Calculated properties

With HSE, we obtain for monoclinic Na4O8Pt3Rh (space group C2/m) a sizes of the largest moments within atomic spheres (Rh) of 0.53 μB.